First-principles data

AsBSi2 (I-42d, no. 122), biaxially strained by +0.5% in the (100) plane by SOGGA => energy relative to the unstrained cell 0.534 meV/atom, mean in-plane stress, positive in tension 1.078 GPa
NiAs-type MgSe (P63/mmc), +3% biaxial strain in the (0001) plane by MACE-MPA-0 (machine-learned potential) => energy relative to the unstrained cell 15.84 meV/atom, mean in-plane stress, positive in tension 3.819 GPa
brookite (O2Ti), [100], [001] shear strain component = +4.5% by N12 => energy relative to the unstrained cell 6.841 meV/atom, shear stress 4.585 GPa
ε-InSe, -3% strain along the [0001] axis, no transverse cell relaxation by PET-MAD-S 1.6+D3(BJ) (machine-learned potential) => energy relative to the unstrained cell 3.778 meV/atom, uniaxial stress, positive in tension -1.453 GPa
NaPRb2 (P63/mmc, no. 194), biaxially strained by -1.5% in the (0001) plane by PET-OMAD-S (machine-learned potential) => energy relative to the unstrained cell 1.570 meV/atom, mean in-plane stress, positive in tension -0.509 GPa
Cu2O2Sr (I41/amd, no. 141), [001] axis strained uniaxially by +1% by rigid-ion Morse (force field) (remark: doubtful: it relaxed to a cell whose proportions differ from the given one's by over 8%) => energy relative to the unstrained cell 0.681 meV/atom, uniaxial stress, positive in tension 1.574 GPa
Al5AsGaP5 (Cm, no. 8), biaxially strained by -1% in the (001) plane by GFN1-xTB (tight binding) => energy relative to the unstrained cell 1.951 meV/atom, mean in-plane stress, positive in tension -1.466 GPa
La6MoO12 (R-3, no. 148), biaxially strained by -0.75% in the (10-10) plane by MACE-MPA-0 (machine-learned potential) => energy relative to the unstrained cell 1.038 meV/atom, mean in-plane stress, positive in tension -1.377 GPa
PbS4Sn2Zn (Cm, no. 8), biaxially strained by -1.5% in the (100) plane by r2SCAN+SOC => energy relative to the unstrained cell 1.772 meV/atom, mean in-plane stress, positive in tension -0.749 GPa
Bi6Ga5In (P3m1, no. 156), biaxially strained by -3% in the (0001) plane by PET-OMAD-S (machine-learned potential) => energy relative to the unstrained cell 13.85 meV/atom, mean in-plane stress, positive in tension -2.355 GPa
C2SiTi (P-4m2, no. 115), [100] axis strained uniaxially by +1.6% by r2SCAN meta-GGA => energy relative to the unstrained cell 2.784 meV/atom, uniaxial stress, positive in tension 4.759 GPa
Al2As6BGa3 (P3m1, no. 156), biaxially strained by +0.8% in the (0001) plane by MS2 => energy relative to the unstrained cell 1.430 meV/atom, mean in-plane stress, positive in tension 1.368 GPa